Simulation summary

[DFT (r2SCAN)] (331)-oriented IrCuB surface (Fdd2): surface energy = 2.00 J/m2
[DFT (r2SCAN)] (210)-oriented CsPaO3 surface (Pm-3m): surface energy = 0.89 J/m2
[DFT (PBEsol)] Cr3Ni12Zn (P4/mmm), (113) surface: surface energy = 2.55 J/m2
[DFT (r2SCAN)] Hf15PtC8N8 (P1), (001) surface: surface energy = 1.99 J/m2
[r2SCAN+U] (01-1)-oriented Ba8Ca8CrMo7F56 surface (P1): surface energy = 0.53 J/m2
[RPBE] (10-11)-oriented Mo3Te4 surface (R-3): surface energy = 0.14 J/m2
[DFT (r2SCAN)] (112)-oriented La2Ir4ZnGe3 surface (P-4m2): surface energy = 1.26 J/m2
[DFT (r2SCAN)] (010)-oriented In3AsS3 surface (Cm): surface energy = 0.44 J/m2
[DFT (r2SCAN)] (001)-oriented Fe2Co5Si surface (Pbam): surface energy = 2.48 J/m2
[DFT (r2SCAN)] Ba3Lu4O9 (R32), (02-27) surface: surface energy = 1.06 J/m2
[r2SCAN+rVV10] (001)-oriented Ag2HgGeTe3Se surface (Cm) (remark: may be polar): surface energy = 0.58 J/m2
[DFT (r2SCAN)] MgPtCd (P63/mmc), (11-24) surface: surface energy = 1.09 J/m2